Computed values

compound & space group & case & method & remark & result \\
\hline
Zr3MoRh2 & P4/mmm & neutral Rh vacancy, 24-atom cell & PBEsol & - & DOS within ~0.4 eV of E$_{F}$ 0.793 states/eV per atom \\
monoclinic Mn-Fe-Pt-Pd compound MnFe$_{8}$Pt$_{2}$Pd & Pm & neutral nitrogen interstitial, 24-atom host supercell, chemical potentials taken from the elemental phases & PBEsol & not the ground state & ΔE$_{f}$ -1.54 eV \\